DFT results

## rhombohedral Al2O3(01-12)/HgCdTe2(100) [zincblende (110)]
r²SCAN+rVV10 results
interface separation energy: 0.539 J/m²
shortest interfacial contact distance: 2.37 Å
dipole potential step across the interface: -0.0690 eV

## PbF2(111)/Bi2GeTe4(0001) heterostructure
r²SCAN+rVV10 with HSE06 band edges results
ΔEv (PbF2 relative to Bi2GeTe4): -2.10 eV
ΔEc (PbF2 relative to Bi2GeTe4): 2.98 eV

## Mn2Fe3Si (P4/nmm)
DFT-r2SCAN results
density: 7.13 g/cm3
decomposition energy ΔEd (compound minus competing phases): 33 meV/atom
cohesive energy Ec: 4.34 eV per atom
electronic density of states at the Fermi level N(EF): 0.55 per eV per atom

## Ca5Ge3/SiGe(110) contact
r²SCAN with HSE06 band edges results
Schottky barrier height for electrons: 0.837 eV
Schottky barrier height for holes: 0.197 eV